La on Si's site with added H near the interface of nitrided SiO2 on the polar faces of 4H-SiC, 2.9 Å into 4H-SiC from interface 1, Si face (0001) of 4H-SiC against nitrided SiO2 by TASK (remark: one site in one model; not checked against measurements) → thermodynamic charge-state transition energy (+1/0) measured from the valence band top of 4H-SiC 0.48 eV, thermodynamic charge-state transition energy (0/-1) measured from the valence band top of 4H-SiC 2.11 eV